First-principles data

## amorphous SiO2, one N2 molecule, at one cell's bottleneck, in a ring of 8 Si and 8 O atoms, centred 2.04 Å from the nearest atom of the undisturbed glass, closest contact N to O 2.59 Å
r2SCAN+rVV10 results
remark: not checked against measurements; a learned potential made the glass
permeation activation energy EP (maximum along the most favorable pathway through the glass, measured from the free gas): 0.93 eV
activation energy for diffusion, from the most stable site to the top of the easiest path through the glass: 1.24 eV
ZPE correction to the permeation barrier: 0.05 eV

## porous organosilicate glass (SiCOH) with a CH3:Si ratio of 2:3 (Si₂₇C₁₈O₄₅H₅₄ model), one H2O molecule, at the bottleneck of one simulation cell, centered 2.62 Å from the nearest atom of the unperturbed glass, shortest guest–host contact H···H 2.50 Å
r2SCAN+rVV10 results
remark: this method missed its lab check on average over such films; the glass is a bond-switching model; one of the path's saddles is unconfirmed, so the barrier may be too low
permeation activation energy EP (maximum along the most favorable pathway through the glass, measured from the free gas): -0.26 eV
activation energy for diffusion, from the most stable site to the top of the easiest path through the glass: 0.27 eV
ZPE correction to the permeation barrier: 0.03 eV

## organosilicate glass (SiCOH) with one methyl group to each Si (modelled as Si22C22O33H66), one He atom, at one cell's bottleneck, centred 1.33 Å from the nearest atom of the undisturbed glass, closest contact He to H 2.20 Å
rev-vdW-DF2 on r2SCAN+rVV10 geometries results
remark: not checked against measurements; the glass is a bond-switching model
permeation activation energy EP (maximum along the most favorable pathway through the glass, measured from the free gas): 0.20 eV
activation energy for diffusion, from the most stable site to the top of the easiest path through the glass: 0.25 eV